Simulation summary

formula; method; remark; result
Al for Si in plane 4 (site 1, with 1 Ge and 3 Si as neighbours) at a contact of amorphous Ti0.50(Si,Ge)0.50 on Si0.5Ge0.5, sample 3; HSE06 with spin–orbit coupling; -; "impurity segregation energy from the bulk -0.23 eV; change in n-type Schottky barrier height 0.624 eV"
substitutional S on Si site 3 (3 Ti and 3 Si neighbors) in layer 2 of the a-Ti₀.₅₀Si₀.₅₀/Si interface (sample 11); r²SCAN (our DFT code, on VASP's structure, k points: 4); -; "impurity segregation energy from the bulk -2.27 eV; change in n-type Schottky barrier height -0.045 eV"
atomic oxygen on the Ru(0001) surface following a 1.38 L O₂ exposure at 350 K; kinetic Monte Carlo on BEEF-vdW (VASP); -; O_ads coverage 0.29 ML
F₂(H₃SiO)Si-OCF (CO elimination); CCSD(T) at the basis limit; -; "barrier height 0.540 eV; energy of reaction (Δ_rE) -2.490 eV"
boron diffusing along the Si²⁺–O–Si⁴⁺ bridge (across site 21, ∠Si–O–Si = 150°) in Si(001)/SiO₂ interface model B with net charge +1; HSE06 (CP2K, on a learned potential's structure); -; activation energy for migration 1.53 eV
a Σ5(310) grain boundary in Ir with C in hole 1; DFT (r2SCAN); -; "E_seg per defect -1.70 eV; grain boundary energy 0.52 J m⁻²; excess volume 0.583 Å; GB resistance-area product (RA) 0.779 fΩ m²"
P for Si in plane 1 (site 3, with 4 Ti and 2 Si as neighbours) at a contact of amorphous Ti0.50(Si,Ge)0.50 on Si0.5Ge0.5, sample 6; DFT (r2SCAN); -; "added volume ΔV from the dopant -2.64 Å^3; residual energy (dopant removed) 0.00047 eV; absolute value of the volume change that persists after the dopant is removed 0.10 Å^3"
In dopant occupying Si site 1 in layer 3 of an amorphous Ti₀.₅₀(Si,Ge)0.50 contact to Si₀.₅Ge₀.₅ (2 Ge and 2 Si nearest neighbors, sample 9); DFT (r2SCAN); -; "added volume ΔV from the dopant 6.10 Å^3; residual energy (dopant removed) 0.0017 eV; absolute value of the volume change that persists after the dopant is removed 0.64 Å^3"
a Σ5(210) grain boundary in Mo with C for its tight atom; DFT (r2SCAN); -; "E_seg per defect -2.48 eV; excess volume 0.494 Å"
Ge-site Ga impurity in the a-Ti₀.₃₃(Si,Ge)0.67 contact layer on Si₀.₅Ge₀.₅ (sample 3, site 3, coordination shell: 4 Ti, 2 Si); HSE06 with spin–orbit coupling; -; "impurity segregation energy from the bulk -0.46 eV; change in n-type Schottky barrier height 0.135 eV"
gallium dopant replacing silicon at site 1 of atomic plane 2 (coordinated by 4 Si) at the interface between silicon and amorphous Ti₀.₃₃Si₀.₆₇, sample 2; HSE06 with spin–orbit coupling; -; "impurity segregation energy from the bulk -0.44 eV; change in n-type Schottky barrier height 0.124 eV"
a Σ19(331) grain boundary in Cu, second form, with O in hole 1; DFT (r2SCAN); -; "E_seg per defect -0.88 eV; grain boundary energy 0.62 J m⁻²; excess volume 0.394 Å; GB resistance-area product (RA) 0.559 fΩ m²"
oxygen on Pd_ML/Ru/Ir(111); the mean of r²SCAN and BEEF-vdW; -; "adsorption energy E_ads of O at 1/4 monolayer -0.85 eV; adsorption energy E_ads of the O added between 1/4 and 1/2 ML -0.17 eV; energy of adsorption of additional oxygen from 1/2 up to 1 monolayer coverage 1.02 eV; ΔΦ at 1/4 ML 1.1 eV; vertical vibrational frequency of oxygen at a coverage of 1/4 monolayer 443 1/cm; ΔE for exchanging the top two layers in the presence of oxygen -0.12 eV/atom"
P-segregated Σ13(134) rhodium grain boundary (interstitial position 1); r²SCAN (our DFT code, on a learned potential's structure); -; GB resistance-area product (RA) 0.507 fΩ m²
nitrogen diffusion jump along Si⁰–Si¹⁺–O in SiO₂/Si(111) interface model B (entry 33, d(Si–Si) = 2.39 Å, ∠Si–O–Si = 136°); PET-MAD (a learned potential); -; activation energy for migration 4.38 eV
W Σ3(112) GB with interstitial H (site 3) and substitutional Si (small-volume site); DFT (r2SCAN); -; "E_seg per defect -0.14 eV; grain boundary energy 0.47 J m⁻²; excess volume 1.29 Å"
B for Si in plane 4 (site 1, with 4 Si as neighbours) at a contact of amorphous Ti0.50Si0.50 on Si, sample 26; HSE06 with spin–orbit coupling; -; "impurity segregation energy from the bulk -1.00 eV; change in n-type Schottky barrier height 0.657 eV"
Si hopping along Al(for Si⁰)-Si¹⁺-O at a Si(110)/SiO2 interface, model E (entry 58: Si-Si 2.35 Å, Si-O-Si 147°); r²SCAN (VASP, on a learned potential's structure, mesh: 2); -; activation energy for migration 1.45 eV
a Σ9(114) grain boundary in W with P in hole 1 and C in hole 3; PET-MAD (a learned potential); -; "E_seg per defect -2.33 eV; grain boundary energy -1.11 J m⁻²; excess volume 0.811 Å"
oxygen diffusion via Si⁰ → Si²⁺ → O at a +3.0%-strained Si(001)–SiO₂ interface (model A, entry site 30, Si–Si distance of 2.39 Å, Si–O–Si bond angle of 141°); r²SCAN (VASP, relaxed, arrangements: 3); -; ΔE of the hop 5.08 eV
Σ3(111) Ir GB with O inserted in cavity 2; LDA (VASP, on a learned potential's structure, mesh ang: 32); -; E_seg per defect -1.69 eV
atomic oxygen on the Ti(0001) surface following a 36.5 L O₂ exposure at 300 K; the mean of r²SCAN and BEEF-vdW; a bulk oxide is more stable; "adsorption energy of the last O atoms added -4.48 eV; E_ads,avg(O) -5.54 eV"
O–Si⁴⁺–O hop of Sb around site 105 (∠Si–O–Si = 144° and 167°) in a-SiO₂ with one V_O; HSE06 (VASP, on relaxed structures, arrangements: 3, force limit: 0.02); -; ΔE of the hop -0.630 eV
Sb for Si in plane 4 (site 1, with 4 Si as neighbours) at a contact of amorphous Ti0.50Si0.50 on Si, sample 14; r²SCAN (VASP, unrelaxed, k points: 4, spin orbit: False); -; "impurity segregation energy from the bulk -0.3 eV; change in n-type Schottky barrier height -0.533 eV"